1. hexagonal La2O3 [P-3m1], In on La's site: DD-RSH-CAM (remark: r2SCAN misplaces the host's 4f levels; the carriers may be the host's own; a charge may not be stable; the host's gap may be too wide) transition level (+2/0) above Ev 1.98 eV, transition level (+2/0) below Ec 4.25 eV
2. fluorinated (-111) surface of monoclinic ZrO2 (18.0 F per nm²), etch step HCl(g) → Cl (on 1 Zr) + H (on 1 O), with the surface's Zr-F, Zr-F and Zr-F formed, and F-Zr, Zr-F and Zr-F parted (HCl splitting its H-Cl bond, starting over Zr and O), 1.33 nm² supercell: r2SCAN+rVV10 (remark: not checked against measurements; the surface is metastable, as it has a lower form) initial-state adsorption energy Ead (negative for binding) -0.39 eV, energy of reaction (infinitely separated reactants to product) 0.49 eV
3. amorphous In-Zn oxide (In:Zn = 5:1), H atom (neighbours Zn at 1.77 Å (which has 3 O), Zn at 1.95 Å (3 O), In at 1.97 Å (5 O); nearest O at 2.88 and 2.92 Å) at an O vacancy holding one H (charge +1; as H on metal; the missing O was bonded to 1 In and 2 Zn; nearest metals Zn at 1.8 Å, Zn at 1.9 Å, In at 2.0 Å, In at 3.2 Å and In at 3.7 Å): LAK on r2SCAN geometries (remark: such values missed their lab check, which had only other elements; a learned potential made the glass) electric quadrupole coupling constant C_Q of the ²H nucleus -0.040 MHz, quadrupolar asymmetry 0.54
4. β-gallium sesquioxide, Si_Ga–Zn_Ga, lowest-energy structure taken separately for each charge: r2SCAN meta-GGA (remark: not checked against measurements) relaxation volume at charge +1, Fermi level at the top of the valence band -1.6 Å3, relaxation volume at charge +1, Fermi level at the bottom of the conduction band 5.6 Å3
5. Si-Si cleavage by OH⁻(aq) in SiGe modeled as the SiF3-Si(SiH3)2GeH3 cluster, explicit solvation by 3 further H2O, 1 mol dm⁻³ etchant, by an associative mechanism: r2SCAN-D4/SMD//B3LYP-D4 (remark: this method missed its lab check; no saddle was found, so a constrained structure stands in for it) ΔG at 25 °C from the separated reactants to the first transition state (Si–O bond formation with hydrogen transfer) 36.2 kJ/mol
6. gas-phase ligand exchange NiCp(NO) + Al(CH3)3 → Ni(CH3)(NO) + Al(CH3)2Cp: ωB97X-D3(BJ) d(Al–C) of the reacting bond in the second reactant 1.96 Å, Al-C Mayer BO (reacting bond, reactant 2) 1.05, q_Hirshfeld(Al) in reactant 2 0.59 e
7. a-InZnO (In:Zn = 2:1), 13 non-hydroxyl O atoms (those within 4 Å of the defect) at interstitial H (charge +1; as a hydroxyl; nearest metals In at 2.6 Å, In at 2.7 Å, In at 2.8 Å, In at 2.9 Å and In at 3.0 Å): r2SCAN meta-GGA (remark: not checked against measurements; a learned potential made the glass; without the cell's charged background, about 0.2 eV higher per unit of positive charge) average O 1s XPS binding-energy shift (initial-state approximation, referenced to the same atoms without the defect) 0.07 eV
8. zinc-blende boron nitride, C_N–S_N, charge +1, spin 1/2, about Cs symmetry, nucleus: N with 4 B at 1.53 to 1.59 Å, 2.57 Å from the atom with the most spin, mean of 2 alike: PBEsol on HSE06 geometries isotropic hyperfine parameter A_iso of ¹⁴N 2.22 MHz, axial part b of the ¹⁴N hyperfine interaction (A∥ = a_iso + 2b) 1.59 MHz, Voronoi spin population of the atom 0.025 electrons
9. gaseous c-C4F8O, name: octafluorotetrahydrofuran: G0W0@ωB97X-D3(BJ)//ωB97X-D3(BJ) (remark: not checked against measurements) electron binding energy of occupied level 16, numbered downward from the highest with degenerate levels taken together 27.5 eV, electron binding energy of occupied level 17, numbered downward from the highest with degenerate levels taken together 34.9 eV, electron binding energy of occupied level 18, numbered downward from the highest with degenerate levels taken together 39.2 eV, electron binding energy of occupied level 20, numbered downward from the highest with degenerate levels taken together 40.3 eV, electron binding energy of occupied level 21, numbered downward from the highest with degenerate levels taken together 41.1 eV
10. CH3CH(CH3)OH* → CH3CH(CH3)O* + H* on Si/Ti-terminated Ti5Si3(0001): optB88-vdW//rev-vdW-DF2 (remark: not checked against measurements; the program warned about an electronic state) reaction energy at infinite separation of the adsorbed species -2.97 eV
11. reaction MoCp2* + H* → Mo(Cp)* + CpH* on Mo/N-terminated β-Mo2N(001): harmonic transition-state theory on RPBE//rev-vdW-DF2 (remark: an adsorbate's ring lies on the surface, and has nearly left its metal; a lower path, on which other bonds change too, may exist; only an estimate, as no saddle converged) log10 k_fwd (s⁻¹ per site, unit coverages) at 200 °C -11.1, log10 k_fwd (s⁻¹ per site, unit coverages) at 300 °C -6.7, log10 k_fwd (s⁻¹ per site, unit coverages) at 400 °C -3.6
12. (0001) face of β-Si3N4 bearing 6.0 NH2 and 6.0 NH per 100 Å², reaction N-H* + Al2Me6 → N-Al2Me5* + CH4 (first ligand exchange), 1.50 nm² surface cell: HSE06-D3(BJ)//r2SCAN+rVV10 (remark: r2SCAN+rVV10 missed its lab check on barriers; a lower path may exist) energy barrier relative to the adsorbed reactants 1.45 eV, barrier height measured from the separated reactants 0.16 eV, reverse barrier from the adsorbed products 1.18 eV
13. cubic elemental ruthenium [Fm-3m], under [211] uniaxial tensile stress: r2SCAN meta-GGA (remark: not checked against measurements; approximate; only a few wavevectors were tested) ideal strength (true stress, limited by phonon instability) 22.0 GPa, tensile engineering strain at first instability 5.0 %
14. cleavage of the Zn–O bond of the Zn(OH)(H2O)2–OZn(OH)(H2O)2 cluster by H3PO4 in aqueous solution (model of In, Ga, Zn or Sn oxide, e.g. IGZO or ITO), pathway with the entering group first bound to the metal, at 1 M etchant with 3 more explicit waters: r2SCAN-D4/SMD//B3LYP-D4 (remark: this method missed its lab check; includes the metal's uptake of water; the metal may hold too few waters; forms with a further bridge, which can be much lower, were left out) free energy of the pre-reaction complex with respect to the isolated reactants at 25 °C -76.1 kJ/mol
15. bare Ir(111), band of the rock of CH3 bonded to N (mixed with the antisymmetric N-C stretch of CH3 bonded to N; the 2nd highest in wavenumber of 3 such; 6 modes per cell) at the reacting site after the step Ti(NMe2)4 → Ti(NMe2)3* + NMe2*, 1.0 nm² cell: r2SCAN+rVV10 (remark: the product may have lower forms) share of the assigned vibration in the band 71 %
16. protonolysis reaction Sn(CH3)4(g) + CH3SH(g) → Sn(CH3S)(CH3)3(g) + CH4(g): PBE0-D3(BJ)//ωB97X-D3(BJ) enthalpy change from reactants to products at 298 K -85.8 kJ/mol
17. amorphous Ta2O5 with 4.7 OH per nm², surface O atom (bonded to Ta, and to Zr of the adsorbate; 0.4 Å below the adsorbate-free surface's top heavy atom) beside the adsorbed product of the step O-H* + ZrCp(NMe2)3 → O-Zr(C5H5)(NMe2)2* + HNMe2, coverage 0.79 per nm²: r2SCAN+rVV10 (remark: one small patch, and a learned potential made the glass; the surface is metastable, as it has a lower form; the product may have lower forms) interatomic distance between bonded O and Ta atoms 1.83 Å, r(O_surf–Zr_ads) 2.07 Å
18. hexagonal Al3Ir [P63/mmc], free-standing [10-10] nanowire (d = 0.92 nm), wire stoichiometry Al24Ir8, 32 atoms in the 1D unit cell: r2SCAN meta-GGA (remark: this method missed its lab check on elements' work functions; partly reconstructed from the ideal cut) WF 4.31 eV
19. cubic Y2O3 [Ia-3], Sn on Y's site, on the Y site with 6 O neighbours at a mean 2.28 Å, net spin 1 μB at charge -2 and 0 μB at charge -3: HSE06 + one-dimensional multiphonon theory (remark: one charge is never the lowest (negative U); depends on where the coupling is taken; such values missed their lab check badly, and real capture can be far faster) direct nonradiative multiphonon electron capture cross section at T = 300 K, initial charge state -2 2.2e-22 cm², direct nonradiative multiphonon electron capture cross section at T = 150 K, initial charge state -2 8.3e-24 cm², direct nonradiative multiphonon electron capture cross section at T = 450 K, initial charge state -2 1.1e-21 cm², direct multiphonon rate coefficient for electron capture at T = 300 K into the defect with initial charge q = -2 3.6e-15 cm³/s, thermal activation energy of σn near 300 K, electron capture at q = -2 0.11 eV
20. amorphous hydrogenated silicon-rich nitride (SiN:H) with 13 atomic percent hydrogen (simulation cell Si52N56H16), reaction Si-H + H2 → Si-H + H2 of one molecule with one Si-H bond, r(Si–H) = 1.48 Å, one bond selected for low E_product, attacked Si CN = 2 (H) + 2 (N), leaving H CN = 1 (Si): r2SCAN+rVV10 (remark: the glass is a bond-switching model) ZPVE contribution to the reactant-complex energy (w.r.t. the infinitely separated molecule and glass) 0.09 eV
21. wurtzite-structured Zn0.67Mg0.33O(0001) thin film with titanium-terminated TiB2(0001) top and bottom electrodes shorted together, 8 cation monolayers (ML), ordered zigzag-chain arrangement of the rarer cation, AlB2-type TiB2 lattice-matched to the film by strain, one domain: LDA on r2SCAN+rVV10 geometries (remark: the same calculation in r2SCAN+rVV10 missed its lab check; the electrode is strained by up to 7.3%; an interface reacted; carriers spilled into the film in r2SCAN+rVV10, so barriers and fields reflect a pinned band edge, not the interface; includes any change in the interface's bonding) ΔΦB for electrons (P away from electrode − P toward electrode) -1.34 eV
22. elementary step RuH2(PF3)4* → RuH(PF3)4* + H* on RuAl(100) (Al termination) with CH3 pre-adsorbed at 2.5 per nm², 1.61 nm² surface supercell: optB88-vdW//rev-vdW-DF2 (remark: the same calculation in rev-vdW-DF2 missed its lab check on clean surfaces' barriers; an adsorbed state may be short-lived; only an estimate, as no saddle converged; the top lies below the separated reactants or products) Ea from the adsorbed reactant -0.02 eV
23. bare monoclinic HfO2(-111), surface Hf atom (bonded to 6 O, and to N of the adsorbate; 0.8 Å below the adsorbate-free surface's top heavy atom; one of 2 alike) beside intact adsorbed Ta(NMe2)5, coverage 0.76 per nm²: HSE06 ΔSCF on r2SCAN+rVV10 geometries (remark: its lab check passed, but had no case like this; partly dissociated, with a bond stretched by over 18%; less sure for a transition metal in a compound) Hf 4f7/2 chemical shift referenced to the substrate's own Hf 4f7/2 line -0.10 eV
24. a-InGaO (In:Ga = 1:1), In atom (bonded to 5 O; 3.10 Å from the defect) at interstitial H (charge +1; as a hydroxyl; nearest metals Ga at 2.5 Å, In at 2.7 Å, In at 2.7 Å, Ga at 2.8 Å and In at 3.1 Å): LAK on r2SCAN geometries (remark: such values missed their lab check, which had only other elements; a learned potential made the glass; the sign means little, as η is near 1) C_Q (e²qQ/h) of ¹¹⁵In 260 MHz
25. bare W(110), C atom (in C5H13O2Si; bonded to 3 H and O; one of 2 alike) of reacted Si(nPr)(OMe)3 (split into C5H13O2Si (on W) and CH3O (on W)), coverage 0.67 per nm²: PBEsol ΔSCF on r2SCAN+rVV10 geometries (remark: its lab check passed, but had no case like this; other products may be lower) C 1s BE (vs. EF, one-point calibration to experiment) 286.25 eV
26. initially bare Pd(111), after adsorbing 7.6 O per nm², reaction O(g) → O(surface), 0.79 nm² cell: r2SCAN+rVV10 (remark: this method missed its lab check; a rebuilt layer, which a real surface needn't reach; its electronic state is in doubt; r2SCAN+rVV10's magnetism here may be an artefact) mean reaction energy between zero coverage and this coverage -3.95 eV
27. theta-aluminum(III) oxide, vacancy-assisted diffusion of substitutional S on O sites, path: the lowest for long-range travel along one line, charge +2: HSE06 hybrid DFT (remark: a rival form or path lies close; not checked against measurements) pressure derivative of the migration barrier, dE_m/dP -4.4 Å3, strain derivative of the migration barrier for biaxial strain in the (001) plane (tensile positive) 205 meV/%, dE_m/dε (uniaxial stress ∥ [100], tensile ε > 0) 232 meV/%
28. layered hexagonal (held flat) GaN with Mg on 8.33% of the cation sites and Zr on 8.33% of the cation sites, clamped to the wurtzite phase's (0001) plane at +2% biaxial strain, one quasi-random Ga40Mg4Zr4N48 cell: r2SCAN meta-GGA (remark: not checked against measurements) a lattice parameter 3.304 Å, c 4.839 Å
29. aqueous conversion of [Ti(C3H2O4)2(OH)(H2O)]⁻ (octahedral, singlet, ligand bound by 4 carboxyl O) to [TiO(C3H2O4)(C3H3O4)]⁻ (square pyramidal, singlet, ligand bound by 4 carboxyl O, protonated at carboxyl O), balanced by liquid water; ligand, in any protonation state: malonate: PBE0-D3(BJ)/SMD//B3LYP-D4 with no outer waters (remark: not checked against measurements) change in standard Gibbs free energy at 25 °C 20.4 kJ/mol
30. cleavage of CH2CC* into CHCC* + H* on a D0₂₃ ZrAl3(110) slab terminated by Al: optB88-vdW//rev-vdW-DF2 (remark: the same calculation in rev-vdW-DF2 missed its lab check) Ea from the adsorbed reactant 1.31 eV
31. the gas-phase dissociative ionization e⁻ + Rh(iPr-amd)(C2H4) → Rh(C2H4)⁺ + iPr-amd + 2 e⁻, iPr-amd: N,N'-diisopropylacetamidinato: PBE0-D3(BJ)//ωB97X-D3(BJ) (remark: not checked against measurements) thermodynamic threshold (T = 0 K) 10.21 eV
32. amorphous MoN with one Mo atom replaced by Mg, mean of the per-site values: PBEsol on r2SCAN geometries (remark: not checked against measurements; a learned potential made the glass; other atoms move most in some hops; sites were chosen for an easy hop of the host's atom) barrier to jump into a neighbouring Mo vacancy 0.43 eV